Simulation summary

| Formula | Case | Method | Remark | Result |
|---|---|---|---|---|
| freestanding Hf₀.₅Zr₀.₅O₂ membrane with (011) faces and 8 cation layers, derived from the polar oIII polymorph (Pca2_1) | P along c, Hf and Zr ordered on alternate planes, 1 NH substituted for as many O per 37 Å² on each face | r2SCAN+rVV10 | not checked against measurements; it may have no barrier to the lower form; sensitive to the arrangement of H; only metastable; the k-mesh can miss a band edge | electron affinity χ of the positively poled surface, referenced to the bulk conduction band minimum 1.02 eV; electron affinity χ of the negatively poled surface, referenced to the bulk conduction band minimum 2.14 eV |
| a free-standing (110) film of 6 cation layers cut from rutile (P42/mnm) TiO2 | 2×1 cell, bare, doped with 1 Be for Ti and 1 O vacancy per 38 Å² cell, dopants in the middle layers | one-shot HSE06 on r2SCAN+rVV10 orbitals and geometries | not checked against measurements; one-shot gaps come out too wide in this compound; the k-mesh can miss a band edge | χ (face with higher E_vac) 4.46 eV; E_vac − E_CBM on the side where the vacuum level is lower 4.36 eV; calculated band gap (counting any surface states) 4.03 eV |
| freestanding ZrO₂ membrane with (211) faces and 5 cation layers, derived from the antipolar orthorhombic Pbca polymorph | orientation referred to a 10.1 Å × 5.3 Å × 5.1 Å cell, in-plane strain ε_xx = ε_yy = -3%, uncovered faces | one-shot HSE06 on r2SCAN+rVV10 orbitals and geometries | not checked against measurements; the k-mesh can miss a band edge | E_vac − E_CBM(bulk) averaged over both faces 2.21 eV |
| a free-standing (011) film of 8 cation layers cut from monoclinic (P21/c) HfO2 | with 5 H2O taken up on each face per 37 Å² cell | one-shot HSE06 on r2SCAN+rVV10 orbitals and geometries | not checked against measurements; some molecules are loosely bound and turn easily; sensitive to the arrangement of H; the k-mesh can miss a band edge | E_vac − E_CBM(bulk) averaged over both faces 0.76 eV |
| unsupported (-201) nanosheet of 6 cation layers taken from the θ polymorph of Al₂O₃ (C2/m) | indices based on a 11.8 × 2.9 × 5.6 Å unit cell, 2×1 supercell, coverage of 2 HF per 41 Å² on each side | r2SCAN+rVV10 | not checked against measurements; sensitive to the arrangement of H; the k-mesh can miss a band edge | E_vac − E_CBM(bulk) averaged over both faces 0.94 eV |
| Pbcn SnO₂ (001) slab model (α-PbO₂ prototype, 10 cation layers, no substrate) | bare slab, Miller indices for a 4.7 × 5.7 × 5.2 Å cell | r2SCAN+rVV10 | not checked against measurements; the k-mesh can miss a band edge | E_vac − E_CBM(bulk) averaged over both faces 6.17 eV |
| free-standing TiO₂(110) thin film (rutile, P42/mnm, 6 cation layers) | unpassivated slab, 2×1 in-plane supercell, 2 Al in place of Ti and 1 missing O per 38 Å², dopants in the second cation plane | one-shot HSE06 on r2SCAN+rVV10 orbitals and geometries | not checked against measurements; one-shot gaps come out too wide in this compound; the k-mesh can miss a band edge | electron affinity (EA) at the face closest to the dopants 4.93 eV; electron affinity E_ea of the film face away from the dopants 4.42 eV; calculated band gap (counting any surface states) 3.76 eV |
| a free-standing (110) film of 8 cation layers cut from rutile (P42/mnm) GeO2 | bare | one-shot HSE06 on r2SCAN+rVV10 orbitals and geometries | not checked against measurements; the k-mesh can miss a band edge | E_vac − E_CBM(bulk) averaged over both faces 5.69 eV |